r2SCAN predicts that the (001) surface of Ti2VGe6 (C222) (13.4 Å film) has an average distance from each atom to its closest neighbor of 2.590 Å, a slab thickness between the outermost nuclei of 11.26 Å and a minimum distance between any two atoms of 2.577 Å.
r2SCAN gives AgCd₂GaS₄(1 0 0) surface (I4̄2m) (film 8.6 angstroms in thickness) a specific surface energy of 0.70 J/m².
r2SCAN+SOC predicts that Ca₂Ag (P6̄2m) (remark: doubtful: it includes the strain energy of another functional's geometry) has an E_form of -0.22 eV atom⁻¹.
r2SCAN predicts that RuNi₂Al₃ (P3̄m1) has a mean density of states in a window of roughly ±0.4 eV centred on E_F of 0.490 states/eV per atom.
SOGGA11 predicts that Hf substituting for Mo in beta-MoB2 (R-3m) (1 in 8) has a mean density of states in a window of roughly ±0.4 eV centred on E_F of 0.271 states/eV per atom.
r2SCAN predicts that Pd4PtNiGe3 (P1) has a unit-cell edge length a of 3.533 Å, a cell parameter along the b axis of 6.490 Å and a lattice constant c of 6.530 Å.
EV93 gives MgLaRhGe₂(1 0 0) surface (I4̄m2) (film 8.3 angstroms in thickness) an E_vac − E_F of 2.91 eV.
r2SCAN gives Au₂In₂Bi(1 0 0) surface (Cmc2₁) (film 8.6 angstroms in thickness) a mean density of states in a window of roughly ±0.2 eV centred on E_F of 0.354 states/eV per atom.
PBEsol predicts that Ag-site Cd (Cd_Ag) in ordered Rb₀.₅Li₀.₅AgBr₂ (I222) (1 of 8 replaced) (remark: doubtful: the moment doesn't fit the electron count, so bands are partly filled on this k-mesh) has a net spin magnetization integrated over the cell of 0.778 Bohr magnetons and a largest single-site spin moment (m_max) of 0.188 Bohr magnetons.
PBEsol predicts that Ba₂PdSn₆(101̄0) surface (P3̄m1) (film 11.9 angstroms in thickness) has an E_vac − E_F of 2.97 eV.
HSE06 gives Zr-site W (W_Zr) in Sc₃Zr₃FeBi₂ (P6̄2m) (11.1% W doping) (remark: doubtful: the cells may differ in a second way, such as a distortion that only some of them made, so their differences needn't come from the stated change) a mean density of states in a window of roughly ±0.4 eV centred on E_F of 0.575 states/eV per atom.
HSEsol gives Cu-site Ag (Ag_Cu) in CuAl₇ (Fm3̄m) (25% Ag doping) (remark: doubtful: the k-mesh, or the interpolation on it, may be too coarse) a mean density of states in a window of roughly ±0.4 eV centred on E_F of 0.304 states/eV per atom.
PET-OMat-S (machine-learned potential) gives Cu₅Si₁₀Ge₂P₁₃ (Cm) (widely separated impurity pair) a pair binding energy (negative = bound) of -0.109 eV.
HSE06 gives neutral Pt on the Sb site (Pt_Sb) (site 2 of 3) in Sr₂PtNi₃Sb₄ (P4̄m2) (supercell size: 30 atoms) a mean density of states in a window of roughly ±0.4 eV centred on E_F of 0.428 states/eV per atom.
HSE06 predicts that P-site S (S_P) (site 2 of 4) in Ga₃Al₄P₄As₃ (R3m) (1 of 12 replaced) (remark: doubtful) has a net spin magnetization integrated over the cell of 0.500 Bohr magnetons and a largest single-site spin moment (m_max) of 0.025 Bohr magnetons.
WC predicts that ordered Ta₀.₅Nb₀.₅N (P3m1) has an E_form of -1.53 eV atom⁻¹.
r2SCAN predicts that Al-site Ge (Ge_Al) in YScPt₄Al₂ (P6̄m2) (1 of 8 replaced) has a unit-cell edge length a of 4.277 Å, a lattice constant c of 8.993 Å, an average distance from the dopant site to its 6 nearest neighbors of 2.596 Å and a ΔV_atom/V_atom of 0.063 %.
HSE06 predicts that Hg4BeSTe4 (Cm) (remark: doubtful: the k-mesh, or the interpolation on it, may be too coarse) has a V/N of 30.7 Å3/atom.
HSE06 predicts that K₂TlBr₃(0 1 0) surface (Immm) (film 9.8 angstroms in thickness) has an average distance from each atom to its closest neighbor of 3.295 Å, a slab thickness between the outermost nuclei of 6.764 Å and a minimum distance between any two atoms of 3.281 Å.
PET-MAD-S 1.6 (machine-learned potential) predicts that Al substituting for In (site 2 of 4) in Ba2In5Ga3 (C222) (1 in 15) has a ΔE_sub of 0.40 eV.
MACE-MPA-0 (machine-learned potential) gives LaPdAg₂In₄ (R3̄m) a K_0 of 61 GPa.
HSE06 predicts that neutral Zr on the Hf site (Zr_Hf) in ordered CaHf₀.₅Zr₀.₅Sb₂ (P2/m) (supercell size: 32 atoms) has a mean density of states in a window of roughly ±0.4 eV centred on E_F of 0.165 states/eV per atom.
OFR2 gives Cd substituting for Al in Ti3AlB4 (Pmmm) (1 in 4) a mean density of states in a window of roughly ±0.4 eV centred on E_F of 0.373 states/eV per atom.
r2SCAN+rVV10 gives Rb-site Cs (Cs_Rb) (site 3 of 3) in ordered Rb₁.₅K₀.₅ZnGe (Pm) (1 of 12 replaced) a theoretical width of the largest electronic gap close to E_F of 0.662 eV and a theoretical HOMO-LUMO energy gap ΔE_HL of 0.662 eV.
PBEsol gives SrZrPd₂ (P4/mmm) (remark: without LO-TO splitting) a highest phonon wavenumber at q = 0 (without LO–TO splitting) of 181 1/cm.
HSE06 predicts that Pb₄CdS₅(1 1 0) surface (I4) (film 6.5 angstroms in thickness) has a theoretical direct gap E_g,dir of 2.653 eV.
PBEsol predicts that Nb₄V₂Mo₃(101̄0) surface (P3̄m1) (film 15.5 angstroms in thickness) has a theoretical band gap E_g of 0.00 eV.
HSE06 predicts that the (11-20) surface of Sr2AuN (R3m) (3.8 Å film) has an E_vac − E_VBM of 3.18 eV.
HSE06 predicts that Cu-site Li (Li_Cu) in Sr₂Pt₄CuAl₃ (P4̄m2) (1 of 4 replaced) has a mean density of states in a window of roughly ±0.4 eV centred on E_F of 0.374 states/eV per atom.
optB88-vdW gives a neutral interstitial B atom (Bᵢ) in LaPtAs (P6₃/mmc) (24-atom simulation cell, with respect to the elemental phases) (remark: doubtful: it includes the strain energy of another functional's geometry) an E_form of 2.07 eV.
PBEsol predicts that the neutral S vacancy (V_S) (site 9 of 9) in ordered Sn₀.₈Ge₀.₂S₀.₉Se₀.₁ (P1) (supercell size: 40 atoms) has an average nearest-neighbor outward relaxation at the defect site of -0.052 Å and a maximum atomic displacement in the host lattice of 0.470 Å.
PBEsol gives the neutral Sr vacancy (V_Sr) in SrCuInS₃ (Cmcm) (supercell size: 36 atoms) a theoretical width of the largest electronic gap close to E_F of 0.756 eV and a theoretical HOMO-LUMO energy gap ΔE_HL of 0.000 eV.